DFT results

| crystal | space group | system | theory | result |
|---|---|---|---|---|
| Sc3ZnO | No. 221 | partner: Mg(0001) | r²SCAN | W_adh with Mg(0001) (DFT, r²SCAN) 1.95 J/m^2 |
| Hf2TaN | No. 166 | partner: Mg(0001), face: (0 0 1) | r²SCAN | W_adh with Mg(0001) (DFT, r²SCAN) 2.82 J/m^2; wetting ratio Wad/2γ with Mg(0001) (r²SCAN) 2.31 |
| Ti3N | R-3m | partner: Mg(0001) | r²SCAN | W_adh with Mg(0001) (DFT, r²SCAN) 2.74 J/m^2 |
| Y3NiRh2Al3 | No. 189 | partner: Mg(0001) | r²SCAN | W_adh with Mg(0001) (DFT, r²SCAN) 1.71 J/m^2 |
| ScNbGaC | No. 187 | - | r²SCAN | W_adh with Mg(0001) (DFT, r²SCAN) 2.12 J/m^2; wetting ratio Wad/2γ with Mg(0001) (r²SCAN) 1.73 |
| rubidium-intercalated graphite (RbC8) | - | partner: Mg(0001) | r²SCAN | W_adh with Mg(0001) (DFT, r²SCAN) 0.38 J/m^2 |
| Zr3BeB5 | P-62m | partner: Mg(0001) | r²SCAN | W_adh with Mg(0001) (DFT, r²SCAN) 3.68 J/m^2; wetting ratio Wad/2γ with Mg(0001) (r²SCAN) 3.01 |
| Sc2NbWC3H | No. 160 | - | r²SCAN | W_adh with Mg(0001) (DFT, r²SCAN) 3.32 J/m^2; wetting ratio Wad/2γ with Mg(0001) (r²SCAN) 2.72 |
| YIrZn | No. 189 | partner: Mg(0001) | r²SCAN | W_adh with Mg(0001) (DFT, r²SCAN) 1.66 J/m^2 |
| V6C5 | No. 151 | - | r²SCAN | W_adh with Mg(0001) (DFT, r²SCAN) 1.77 J/m^2; interfacial energy with Mg(0001) (r2SCAN) 0.87 J/m^2; wetting ratio Wad/2γ with Mg(0001) (r²SCAN) 1.45 |